Computed values

DFT (r2SCAN) predicts that the Al-F pair (Al_Ga–F_i) in wurtzite GaN (charge +1, Cs symmetry, local vibrational mode: the 3rd highest of 7, mainly a stretch of N-F) (remark: may lie within the host's longitudinal optical band) has a vibration angle of the defect's F atom with respect to the c-axis of 5 deg.
DFT (r2SCAN) predicts that the As-H pair (As_Si–H_i) in alpha-quartz SiO2 (charge 0, C1 symmetry, local vibrational mode: the 4th highest of 4, in a phonon gap) (remark: may lie within the host's longitudinal optical band) has a vibration angle of the defect's H atom with respect to the c-axis of 73 deg.
DFT (r2SCAN) gives the C-O pair (C_i–O_i) in 4H-SiC (4H polytype, charge +1, Cs symmetry, local vibrational mode: the 3rd highest of 4) a vibration angle of the defect's O atom with respect to the c-axis of 9 deg.
DFT (r2SCAN) predicts that the Zr-O pair (Zr_La–O_i) in hexagonal La2O3 in No. 164 (charge -1, C3 but nearly C3v symmetry, local vibrational mode: the highest of 2, an asymmetric Zr-O-O stretch) has a vibration angle of the defect's O atom with respect to the c-axis of 0 deg.